{"compound": "a-InGaZnO (In:Ga:Zn = 4:2:3)", "system": "Ga atom (bonded to 4 O; 3.09 Å from the defect) at an O vacancy (charge 0; the missing O was bonded to 3 In and 1 Zn; nearest metals Zn at 1.8 Å, In at 2.1 Å, In at 2.6 Å, In at 2.7 Å and Ga at 3.1 Å)", "method": "HSE06 on r2SCAN geometries", "remark": "such values missed their lab check; a learned potential made the glass", "⁷¹Ga quadrupolar coupling constant C_Q [MHz]": 22.1}